DFT results

Randomly distributed substitutional F on N sites in ditantalum nitride (Ta2N) (space group P-3m1, no. 164) (concentration 9% on the nitrogen sublattice, 3.0 per 100 sites overall) was studied in PBEsol (remark: many defects may have changed form on relaxing), where its smallest nearest-neighbour separation between fluorine atoms equals 2.20 Å, its shortest F–N distance equals 2.59 Å, its shortest F–Ta distance equals 2.03 Å, its smallest nearest-neighbour separation between nitrogen atoms equals 2.96 Å, its shortest N–Ta distance equals 2.09 Å and its smallest nearest-neighbour separation between tantalum atoms equals 2.66 Å. Within PBEsol, randomly distributed substitutional F on Si sites in zirconium disilicide (ZrSi2) (space group Cmcm, no. 63) (concentration 9% on the silicon sublattice, 5.9 per 100 sites overall) (remark: many defects may have changed form on relaxing) is found to have a smallest nearest-neighbour separation between fluorine atoms of 2.36 Å, a shortest F–Zr distance of 2.11 Å, a shortest F–Si distance of 1.81 Å, a smallest nearest-neighbour separation between zirconium atoms of 3.18 Å, a shortest Zr–Si distance of 2.62 Å and a smallest nearest-neighbour separation between silicon atoms of 2.29 Å. Within PBEsol, randomly distributed substitutional F on Rh sites in rhodium (Rh) (space group Fm-3m, no. 225) (5.8 for every 100 atomic sites of the perfect crystal) (remark: many defects may have changed form on relaxing) is found to have a smallest nearest-neighbour separation between fluorine atoms of 2.29 Å, a shortest F–Rh distance of 2.01 Å and a smallest nearest-neighbour separation between rhodium atoms of 2.51 Å.